Simulation summary

barium nickel pyrophosphate (BaNiP2O7) (P-1, no. 2)
functional: r2SCAN+U
hole mass (at 8° from the normal to the bc plane): 19 m_e

Cd(BF4)2 (C2/c)
functional: r²SCAN
hole mass (at 14° from [10−1]): 8.8 m_e
hole mass (along b): 48 m_e